Computed values

CeY<sub>3</sub>S<sub>6</sub> in #11 / DFT (r2SCAN) / elastic tensor component C<sub>46</sub> 2.1 GPa
Ca<sub>2</sub>In<sub>17</sub> in #166 / DFT (r2SCAN) / Ca 3d partial density of states at the Fermi level per eV per Ca atom 0.26 / In 5s partial density of states at the Fermi level per eV per In atom 0.091 / In 5p partial density of states at the Fermi level per eV per In atom 0.29